Calculated properties

compound & space group & system & theory & remark & result \\
\hline
monoclinic hafnium oxide & - & $\mathrm{N_{i}}$-$\mathrm{Ti_{Hf}}$, N↑ − N↓ equivalent to 0 μB at q = +1 and 1 μB at q = 0, higher-lying local minimum at q = 0 & DD-r2SCAN & one charge is never the lowest (negative U); the host also self-traps holes; such values missed their lab check & emission width at 0 K (hole capture at charge 0) 0.55 eV \\
GaP (gallium phosphide) & - & $\mathrm{As_{Ga}}$, M$_{tot}$ = 1 μ_B at q = +1, M$_{tot}$ = 0 μ_B at q = 0 & HISS & such values missed their lab check & emission width at 0 K (electron capture at charge +1) 0.19 eV; emission width at 0 K (hole capture at charge 0) 0.18 eV \\
cubic yttrium oxide & - & $\mathrm{Co_{Y}}$, Y site with 6 O ligands, mean bond length 2.28 Å, net spin moment 6 μB when the charge is +2 and 5 μB when it is +1, metastable geometry at charge +1 & DFT-HSE06 & the same atoms are lower as another defect; the spin is unsure; a lower electronic state was found; such values missed their lab check & emission width at 0 K (electron capture at charge +2) 0.54 eV \\
4H-silicon carbide & - & $\mathrm{F_{i}}$-$\mathrm{Si_{C}}$, cubic-like C lattice site (k), N↑ − N↓ = 1 at charge +2 and 0 at charge +1 (moments in μB), local-minimum but not lowest-energy structure at charge +2 & DFT-r2SCAN & one charge is never the lowest (negative U); one charge would lose its carrier to a band; such values missed their lab check & emission width at 0 K (electron capture at charge +2) 0.35 eV \\
α-quartz silica & P3$_{2}$21, #154 & $\mathrm{V_{O}}$-$\mathrm{Ge_{Si}}$, M$_{tot}$ = 1 μ_B at q = -1, M$_{tot}$ = 0 μ_B at q = -2 & DD-r2SCAN & the same atoms are lower as another defect; such values missed their lab check & emission width at 0 K (hole capture at charge -2) 0.59 eV \\
cubic Sc2O3 & Ia-3 & N on O's site, net spin 2 μB at charge +3 and 1 μB at charge +2 & DD-r2SCAN & one charge is never the lowest (negative U); such values missed their lab check & emission width at 0 K (electron capture at charge +3) 0.68 eV \\
Ge (germanium) & - & $\mathrm{In_{Ge}}$-$\mathrm{Ga_{Ge}}$, M$_{tot}$ = 1 μ_B at q = -1, M$_{tot}$ = 0 μ_B at q = -2 & HISS & the pair isn't bound at some charges; such values missed their lab check & emission width at 0 K (electron capture at charge -1) 0.15 eV; emission width at 0 K (hole capture at charge -2) 0.12 eV \\
beta-silicon nitride & - & $\mathrm{H_{i}}$-$\mathrm{Ti_{Si}}$, N↑ − N↓ equivalent to 1 μB at q = 0 and 0 μB at q = -1, higher-lying local minimum at q = -1 & DFT-r2SCAN & a lower electronic state was found; such values missed their lab check & emission width at 0 K (hole capture at charge -1) 0.64 eV \\
monoclinic zirconia & P2$_{1}$/c, #14 & $\mathrm{C_{O}}$, O site with 3 Zr ligands, mean bond length 2.09 Å, net spin moment 2 μB when the charge is +2 and 1 μB when it is +1, metastable geometry at charge +2 & DD-r2SCAN & one charge is never the lowest (negative U); such values missed their lab check & emission width at 0 K (electron capture at charge +2) 0.52 eV \\
MgO (magnesium oxide) & - & $\mathrm{Hg_{Mg}}$, M$_{tot}$ = 1 μ_B at q = -1, M$_{tot}$ = 0 μ_B at q = -2 & HISS & such values missed their lab check & emission width at 0 K (hole capture at charge -2) 0.71 eV \\
HfZrO$_{4}$ (HZO) & Pc, #7 & $\mathrm{H_{i}}$-$\mathrm{W_{Hf}}$, N↑ − N↓ equivalent to 1 μB at q = +2 and 2 μB at q = +1, higher-lying local minimum at q = +1 & HISS & the pair isn't bound at some charges; such values missed their lab check & emission width at 0 K (electron capture at charge +2) 0.58 eV \\
hexagonal lanthanum oxide & P$\bar{3}$m1, #164 & $\mathrm{C_{O}}$, N↑ − N↓ equivalent to 1 μB at q = +3 and 2 μB at q = +2, higher-lying local minimum at q = +3 & DFT-r2SCAN & one charge is never the lowest (negative U); such values missed their lab check & emission width at 0 K (electron capture at charge +3) 0.47 eV \\
β-gallium oxide & C2/m, #12 & $\mathrm{Rh_{Ga}}$, gallium site having 6 oxygen neighbours, mean distance 2.00 Å, excess of spin-up over spin-down worth 2 μB at charge +2 and 1 μB at charge +1 & DD-r2SCAN & such values missed their lab check & emission width at 0 K (electron capture at charge +2) 0.50 eV \\
alpha-Al2O3 & R-3c & F on O's site next to a vacancy of O, net spin 0 μB at charge -1 and 1 μB at charge -2 & DD-r2SCAN & a lower electronic state was found; the same atoms are lower as another defect; such values missed their lab check & emission width at 0 K (hole capture at charge -2) 0.74 eV \\
CdTe (cadmium telluride) & - & $\mathrm{Pd_{Cd}}$, M$_{tot}$ = 2 μ_B at q = 0, M$_{tot}$ = 1 μ_B at q = -1 & HISS & such values missed their lab check & emission width at 0 K (electron capture at charge 0) 0.11 eV; emission width at 0 K (hole capture at charge -1) 0.11 eV \\
AlN (aluminum nitride) & - & $\mathrm{Hf_{Al}}$, M$_{tot}$ = 0 μ_B at q = +1, M$_{tot}$ = 1 μ_B at q = 0 & DFT-HSE06 & such values missed their lab check & emission width at 0 K (hole capture at charge 0) 0.57 eV \\